H-terminated Si(111) (one H per surface Si atom), etch step (*Si)GeH2F → *SiF + GeH2(g) (GeH2 leaving), simulation box with 1.15 nm² in-plane area; r2SCAN+rVV10 (remark: the saddle covers only part of the step); zero-point correction to the activation barrier: -0.06 eV
otherwise H-passivated Si(001)-2×1 surface, reaction SiH2Cl2(g) → SiH2Cl* + Cl* (dissociative adsorption) at neighbouring atoms of two dimers in one row (bare Ge and bare Ge), slab model with a 2.36 nm² lateral cell; r2SCAN+rVV10; zero-point energy correction to the activation energy from the adsorbed state: -0.02 eV; ZPE correction to the transition state energy, referenced to the separated reactants: -0.02 eV; ΔZPE_ads before reaction: 0.01 eV; zero-point vibrational energy (ZPVE) correction to the reaction energy of the product relative to the separated reactants: 0.01 eV
hydroxylated α-cristobalite SiO2(101) with 4.9 single silanols per nm², reaction O-AlMe2* + H2O → O-AlMe(OH)* + CH4 (co-reactant's ligand exchange; following O-H* + AlMe3 → O-AlMe2* + CH4; the grafted Al is bonded to one O and one OH of the surface), slab model with a 1.63 nm² lateral cell; r2SCAN+rVV10; zero-point energy correction to the activation energy from the adsorbed state: -0.13 eV; ZPE correction to the transition state energy, referenced to the separated reactants: -0.04 eV; ΔZPE_ads before reaction: 0.09 eV; zero-point energy correction to the reaction energy from the separated reactants to the separated products: 0.03 eV